DFT results

DFT-PBE gives tetragonal AgInS2 (silver indium sulfide) in I-42d (cell parameters taken from AgInSe2) a lowest zone-center optical phonon frequency (negative if imaginary) of 32.06 1/cm.

DFT-PBEsol predicts that cubic Sc3BSn in Pm-3m (under uniaxial strain of -1% in the [111] direction) has a lowest zone-center optical phonon frequency (negative if imaginary) of 127.0 1/cm.

PBE+D3(BJ) gives trigonal InGaSe2 in P-3m1 (+2.4% biaxial strain in (0001), no Poisson relaxation) a lowest zone-center optical phonon frequency (negative if imaginary) of 14.75 1/cm.

PET-OMAD-S (machine-learned potential) predicts that orthorhombic LiTi2N3 in Cmcm has a lowest zone-center optical phonon frequency (negative if imaginary) of 204.1 1/cm.

DFT (LDA) gives hexagonal HfZr in P-6m2 a lowest zone-center optical phonon frequency (negative if imaginary) of 73.37 1/cm.

PET-MAD-S 1.6 (machine-learned potential) gives cubic SnOS in P213 a lowest zone-center optical phonon frequency (negative if imaginary) of 103.5 1/cm.

PET-OMat-S (machine-learned potential) gives orthorhombic MnWC2 in Amm2 a lowest zone-center optical phonon frequency (negative if imaginary) of -80.56 1/cm.

DFT-PBEsol gives cubic Cs2AgAlCl6 in Fm-3m a lowest zone-center optical phonon frequency (negative if imaginary) of 54.04 1/cm.